compound; symmetry; case; functional; remark; result
PtRb2; Fm-3m; -; r²SCAN; -; mean atomic volume 40.5 Å³/atom
Be2NiO3; P-4m2; (100) face, nonmagnetic calculation; r²SCAN; -; surface energy per unit area 1.64 J/m^2
Br3CsTl; Fm-3m; -; r2SCAN+rVV10; -; "density 4.97 g cm⁻³; decomposition energy ΔE_d (compound minus competing phases) 23 meV/atom; atomization energy per atom 2.79 eV per atom"
AlSiTe3; R-3; -; rev-vdW-DF2; -; "density 5.03 g cm⁻³; decomposition energy ΔE_d (compound minus competing phases) -35 meV/atom"
FO3V2; Pmma; -; r2SCAN+U; the magnetic order is undecided; "maximum atomic magnetic moment μ_max 1.46 μ_B; volume magnetization μ_0M 0.56 T; min(E_non-FM) − E_FM 1 meV per magnetic atom"
GePtTe; P213; temperature: 300, bands: hse06, carriers: holes, doping: 19; AMSET without the carriers' screening of phonons (r2SCAN's bands fitted to HSE06's, with spin-orbit coupling); -; "p-type carrier mobility at 300 K computed with AMSET 1059 cm²/(V s); second-best-axis μ_p at 300 K computed with AMSET 1059 cm²/(V s); fraction of hole scattering due to polar phonons in the pure crystal at 300 K 88 %; polar optical phonon scattering rate of holes in the pure crystal at 300 K 6.7 per ps; hole drift mobility μ computed using AMSET at a carrier density of 10¹⁹ cm⁻³ and 300 K 667 cm²/(V s); AMSET electrical conductivity at 300 K for a hole concentration of 10¹⁹ cm⁻³ 1068 S/cm"
MnCd2In4Pb2; C2/m; wavelength: 633, thickness: 10; r²SCAN; -; "⟨σ_abs⟩/V over the 400–700 nm band for a small sphere in H₂O 9.2 μm² per μm³; ⟨σ_abs⟩/V over the 700–1350 nm band for a small sphere in H₂O 2.0 μm² per μm³; mean imaginary relative permittivity ε″ due to interband transitions in the 800–2500 nm range 82.6"
B6HfLiMg; P-6m2; -; r²SCAN; -; "minimum over directions of the r2SCAN phonon-limited resistivity ρ at 300 K 8.47 micro-ohm cm; ρ_max/ρ_min over crystal directions in r2SCAN 3.24; electrical resistivity due to phonon scattering at 77 K, calculated with Ziman's formula and the r2SCAN functional 0.75 micro-ohm cm; phonon-limited temperature coefficient of resistivity α (300 K) 0.566 % per K; r2SCAN Drude scattering time τ at 300 K 19.6 fs; ħω_p (r²SCAN) 3.99 eV"
Al3As3BeSe; Pmn21; -; HSEsol; -; "calculated smallest direct band-gap energy E_g,dir 2.44 eV; calculated band gap with SOC 2.30 eV; density 3.88 g cm⁻³; decomposition energy ΔE_d (compound minus competing phases) 58 meV/atom"
LuNiC2; Cm; -; r²SCAN; -; bulk modulus B 176 GPa
CrPd; Cmcm; (021) face; r²SCAN; -; WF 4.35 eV
Lu2PSe; P4/mmm; -; r2SCAN+rVV10; -; "ω_p (E ∥ a) 5.30 eV; plasma frequency ω_p along b 5.30 eV; ω_p (E ∥ c) 5.46 eV; largest principal value of the plasma frequency tensor 5.46 eV"
cesium auride (CsAu); Fm-3m; -; HSE06; -; "valence-band N_v*K* at the HSE06 level 4.8; smallest eigenvalue of the HSE06 hole effective mass tensor 0.52 m_e; HSE06 hole effective mass along the heaviest direction 0.52 m_e; minimum vertical separation between the two highest valence bands near the VBM (HSE06) 1.53 eV; assured hole Fermi surface complexity factor (HSE06) 4.8; assured hole density-of-states effective mass (HSE06) 1.49 m_e"
BiCa4LaO12Ta2; P1; (01-1) face; r²SCAN; -; surface energy per unit area 1.15 J/m^2
zirconium dibromide (ZrBr2); P63/mmc; -; r2SCAN+D4; -; magnetic moment per atom 0.00 μ_B/atom
Ba2InSe5Tb; Cmc21; -; r2SCAN+rVV10; -; mean atomic volume 29.8 Å³/atom